First-principles data

1. LuSc2InGaN5 (Imm2): HSE06 average bond length from Lu to its 6 closest atoms 2.302 Å